Crystal & Space group & System & Theory & Tensile surface stress averaged over directions [N/m] \\
\hline
(100) Ho$_3$FeB$_7$ surface & No. 63 & Ho$_3$FeB$_7$-terminated, with Ho$_3$FeB$_7$ beneath & r2SCAN & 2.6 \\
(10$\bar{1}$2) YPt$_2$In surface & No. 194 & Pt-terminated, with YPt beneath & r2SCAN & 0.6 \\
(31$\bar{3}$) Nb$_7$P$_4$ surface & No. 12 & NbP-terminated, with P beneath & r2SCAN & 1.6 \\
Rh2FeSb & I4/mmm & (101) surface, ending in half a plane of Sb over Rh & r2SCAN & 3.4 \\